Simulation summary

formula; space group; functional; remark; result
PbCdZn6Se8; P-42m; DFT (PBEsol); doubtful: the gap is so narrow that the bands may be inverted; mh* (harmonic average over directions) 0.680 m0
CaSiF6; Fm-3m; DFT-LDA; doubtful; mh* (harmonic average over directions) 4.342 m0
SrIn2Se4; I422; DFT (r2SCAN); -; mh* (harmonic average over directions) 0.751 m0
Cs2Pd2PtSe4; Fmmm; DFT (r2SCAN); doubtful; mh* (harmonic average over directions) 2.797 m0
Cd4SnSe5; Imm2; DFT (r2SCAN); -; mh* (harmonic average over directions) 2.277 m0
Sn4Te2S3Se3; P3m1; BEEF-vdW; doubtful: it relaxed to a cell whose proportions differ from the given one's by over 8%; "mh* (harmonic average over directions) 0.583 m0; energy of mixing ΔE_mix (reference states: Sn4S5Se3 and Sn4Te5Se3, both in space group P3m1) 8.828 meV per atom"
Ba3Sr2N2S2; Cm; DFT (PBEsol); doubtful; mh* (harmonic average over directions) 2.400 m0
Mg2AgInSe4; I-42m; MS-B86bl; -; mh* (harmonic average over directions) 0.422 m0
AgGaTe2O8; C2/m; DFT (r2SCAN); doubtful; mh* (harmonic average over directions) 3.777 m0
CsMgSb; P4/nmm; mBEEF; -; mh* (harmonic average over directions) 0.577 m0
LiLaNI; R3m; MGGAC; -; mh* (harmonic average over directions) 1.161 m0
CsNaLiLaI6; R3; WC; doubtful; mh* (harmonic average over directions) 1.298 m0
SrCaSn4Se6; C2/m; DFT (r2SCAN); -; "mh* (harmonic average over directions) 0.162 m0; highest zone-center phonon frequency of the computed cell 189.9 cm-1; energy of mixing ΔE_mix (reference states: CaSn2Se3 and SrSn2Se3, both in space group Immm) -2.675 meV per atom"
Li2BeSiTe4; I-4; r²SCAN+D3(BJ)-ATM; -; mh* (harmonic average over directions) 0.378 m0
Cu2CdSiSe2Te2; Fmm2; DFT (r2SCAN); -; mh* (harmonic average over directions) 0.276 m0
Ba3Sb2; P-3m1; LAK; -; mh* (harmonic average over directions) 0.321 m0
AgAu2TeSe3Br; Cm; DFT (r2SCAN); -; "mh* (harmonic average over directions) 0.739 m0; energy of mixing ΔE_mix (reference states: Ag3TeSe3Br and Au3TeSe3Br, both in space group R3m) -5.077 meV per atom"
Cs4TlBr5; I4; DFT-LDA; doubtful; mh* (harmonic average over directions) 2.225 m0
BaSrMgTe3; Cmcm; DFT (PBEsol); -; mh* (harmonic average over directions) 0.437 m0
GaNbO4; Cmcm; rMGGAC; -; mh* (harmonic average over directions) 1.336 m0
Sr3TiSn2O9; P-3m1; r²SCAN-L; -; mh* (harmonic average over directions) 1.140 m0
MgGeN2; P3m1; DFT (PBEsol); doubtful: the gap is so narrow that the bands may be inverted; mh* (harmonic average over directions) 0.370 m0
RbSrAs; P4/nmm; DFT (r2SCAN); -; mh* (harmonic average over directions) 0.962 m0
Zr4Fe2Pt2Bi3Sb; C2; r²SCAN-L; -; mh* (harmonic average over directions) 1.184 m0